Simulation summary

r2SCAN+U+rVV10 shifted to the HSE06 gap run on Co(O2)F2 (P2/c) finished: refractive index at long wavelengths = 1.48, electronic permittivity = 2.19, refractive index at 589 nm = 1.50, birefringence at long wavelengths = 0.090, birefringence at 589 nm = 0.088, Abbe number = 42
DFT (r2SCAN) run on monoclinic Li₅AuO₄ (C2/m, monoclinic) finished: field gradient Vzz (O) = 13.2 ×10²¹ V/m², field gradient's asymmetry (O) = 0.12, quadrupole coupling size (O) = 8.19 MHz, highest NQR line (O) = 2.45 MHz
r2SCAN+rVV10 run on triclinic C₁₂H₁₄N₂O₃S (P1̄, triclinic) finished: electrons per atom (filled shells, C 2p) = 2.7, band centre from the valence band top (filled shells, C 2p) = -5.32 eV, electrons per atom (filled shells, H 1s) = 0.7, band centre from the valence band top (filled shells, H 1s) = -5.92 eV, electrons per atom (filled shells, O 2p) = 4.4, band centre from the valence band top (filled shells, O 2p) = -4.14 eV
r2SCAN+U shifted to the HSE06 gap run on monoclinic Bi₄CoAl₇O₁₈ (P2, monoclinic) finished: onset of direct absorption at 1 per μm = 4.10 eV, computed onset above band gap = 0.26 eV, onset of direct absorption at 10 per μm = 5.11 eV, direct absorption at 589 nm = 0.00 per μm, efficiency of an ideal solar cell 0.5 μm thick by direct absorption = 0.0 %
DFT (r2SCAN) run on triclinic NiRh₄Ir₇ (P1̄, triclinic) finished: nearest neighbours (Ni–Ir) = 2.65 Å, nearest neighbours (Ir–Ir) = 2.66 Å, nearest neighbours (Rh–Ir) = 2.67 Å
DFT (r2SCAN) run on tetragonal SrLa₂Cu₂ (P4/mbm, tetragonal) finished: interband ε2 (3 eV) = 5.7, interband ε2 (5 eV) = 4.9
DFT (r2SCAN) run on Y2VCoSi2C (Cm) finished: permittivity at 633 nm (ε1) = 3.8, permittivity at 633 nm (ε2) = 17
DFT (r2SCAN) run on Ca3Hf2ZrP6 (C2/m) finished: mean Bader basin volume (Ca) = 13.2 Å³, mean Bader basin volume (Hf) = 13.4 Å³, mean Bader basin volume (Zr) = 13.6 Å³, mean Bader basin volume (P) = 28.8 Å³